First-principles data

Within r²SCAN + T-matrix and Boltzmann transport, Ca substituting for C (Ca_C) in 4H-SiC (4H polytype, hexagonal (h) C site, charge -1, 1 unpaired electron, Ca relaxed off the site, no free-carrier scattering, averaged over directions) (remark: this method missed its lab check on dopants that give free carriers; the defect's scattering is probably a little low; leaves out scattering by the defect's spin or reorientation; rough, as it's largely extrapolated to long waves; rough, as an atom is too loosely held to be harmonic; its structure depends on the supercell's size) is found to have a lattice part of the thermal conductivity at 300 K with 1 × 10²¹ defects per cm³ of 51.6 W/m-K.